Calculated properties

Within HSE06 hybrid DFT, a neutral B interstitial in SrZn2In (R3m) (32-atom cell, from the pure elements) (remark: doubtful: it includes the strain energy of another functional's geometry) is found to have an E_f of 1.91 eV.